DFT results

| Formula | Symmetry | System | Functional | Remark | Result |
|---|---|---|---|---|---|
| V2Ta2NiCo6 | P3m1, no. 156 | (0001)-plane biaxial strain: -3% | MACE-MPA-0 (machine-learned potential) | - | strain energy 31.91 meV atom⁻¹; mean in-plane stress (negative in compression) -13.78 GPa |
| ZrCaSeO6 | P312, no. 149 | (11-20)-plane biaxial strain: +1.6% | PET-OMAD-S+D3(BJ) (machine-learned potential) | - | strain energy 2.984 meV atom⁻¹; mean in-plane stress (negative in compression) 2.337 GPa |
| Sc2Ga4AlInO12 | C2 | -2% uniaxial strain along [100] | GGA-PBEsol | - | strain energy 2.453 meV atom⁻¹; uniaxial stress (tension positive) -3.153 GPa |
| Zn7S3Se4 | Imm2, no. 44 | (001)-plane biaxial strain: -1% | Stillinger-Weber (force field) | - | strain energy 1.574 meV atom⁻¹; mean in-plane stress (negative in compression) -1.171 GPa |
| CuLi4Br5 | R3m, no. 160 | uniaxial [11-20] strain of -1% | PET-MAD-S 1.6 (machine-learned potential) | - | strain energy 0.136 meV atom⁻¹; uniaxial stress (tension positive) -0.219 GPa |
| CdAg2GeSe3Te | Cm, no. 8 | uniaxial [100] strain of -1% | MACE-MPA-0+D3(BJ) (machine-learned potential) | - | strain energy 0.277 meV atom⁻¹; uniaxial stress (tension positive) -0.321 GPa |
| AlNi6Te2 | I4mm, no. 107 | uniaxial [001] strain of -1.5% | PET-OMat-S (machine-learned potential) | - | strain energy 0.823 meV atom⁻¹; uniaxial stress (tension positive) -1.147 GPa |
| Mg2BaSi2O7 | C2/c, no. 15 | (001)-plane biaxial strain: +1.5% | rigid-ion Morse (force field) | - | strain energy 1.665 meV atom⁻¹; mean in-plane stress (negative in compression) 1.297 GPa |
| BeAs2 | C2/c, no. 15 | (001)-plane biaxial strain: +0.8% | MACE-MPA-0 (machine-learned potential) | - | strain energy 0.879 meV atom⁻¹; mean in-plane stress (negative in compression) 0.897 GPa |
| Al2La6NO | Fm-3m, no. 225 | (110)-plane biaxial strain: -2% | r²SCAN | - | strain energy 9.498 meV atom⁻¹; mean in-plane stress (negative in compression) -2.968 GPa |
| delafossite CuYO2 | R-3m, no. 166 | (10-10)-plane biaxial strain: +1.2% | PET-OMAD-S (machine-learned potential) | - | strain energy 3.588 meV atom⁻¹; mean in-plane stress (negative in compression) 3.089 GPa |
| SnPbLi2S2Se2 | P2, no. 3 | +1.5% biaxial strain in (001), no Poisson relaxation | GGA-PBEsol | - | strain energy 2.082 meV atom⁻¹; mean in-plane stress (negative in compression) 1.071 GPa |
| AuSbO2 | R-3m, no. 166 | (0001)-plane biaxial strain: -2% | MS1 | - | strain energy 4.516 meV atom⁻¹; mean in-plane stress (negative in compression) -1.929 GPa |
| moganite (SiO2) | C2/c, no. 15 | uniaxial [100] strain of -1.5% | r²SCAN | - | strain energy 0.982 meV atom⁻¹; uniaxial stress (tension positive) -1.296 GPa |
| Mg2SiO4 | P-3m1, no. 164 | uniaxial [1-100] strain of -0.75% | PET-OMAD-S (machine-learned potential) | - | strain energy 0.240 meV atom⁻¹; uniaxial stress (tension positive) -1.016 GPa |
| ordered Sn0.5Ge0.5Se | R-3m, no. 166 | uniaxial [11-20] strain of +2% | GGA-PBEsol | - | strain energy 2.075 meV atom⁻¹; uniaxial stress (tension positive) 1.440 GPa |
| InGa6N7 | R3m | -1.5% uniaxial strain along [1-100], other dimensions held | PET-OMAD-S+D3(BJ) (machine-learned potential) | - | strain energy 2.593 meV atom⁻¹; uniaxial stress (tension positive) -4.798 GPa |
| Pd4NiIr | Amm2, no. 38 | (001)-plane biaxial strain: +1.5% | MACE-MPA-0 (machine-learned potential) | - | strain energy 5.364 meV atom⁻¹; mean in-plane stress (negative in compression) 3.863 GPa |
| Rh2O3(II)-type Fe2O3 | Pbcn | -0.75% biaxial strain in the (100) plane | GGA-PBEsol | doubtful | strain energy 1.879 meV atom⁻¹; mean in-plane stress (negative in compression) -4.691 GPa |
| IrCu4Ag | P3m1 | +1% uniaxial strain along [11-20] | LDA | - | strain energy 0.658 meV atom⁻¹; uniaxial stress (tension positive) 1.739 GPa |
| CoTiSi | P-62m, no. 189 | +1.5% shear, axes [11-20] and [0001] | PET-OMat-S (machine-learned potential) | - | strain energy 1.092 meV atom⁻¹; stress in shear 1.802 GPa |
| FeCa2O3Cl | P4/nmm, no. 129 | (001)-plane biaxial strain: -2% | SevenNet-l3i5 (machine-learned potential) | - | strain energy 6.994 meV atom⁻¹; mean in-plane stress (negative in compression) -3.465 GPa |
| Na3Sc3Ga2N6 | P-6 | +0.8% biaxial strain in the (0001) plane | SevenNet-l3i5 (machine-learned potential) | - | strain energy 0.613 meV atom⁻¹; mean in-plane stress (negative in compression) 0.875 GPa |
| MgMnNb6 | Pm-3, no. 200 | uniaxial [111] strain of -1.6% | MACE-MPA-0 (machine-learned potential) | - | strain energy 1.865 meV atom⁻¹; uniaxial stress (tension positive) -2.058 GPa |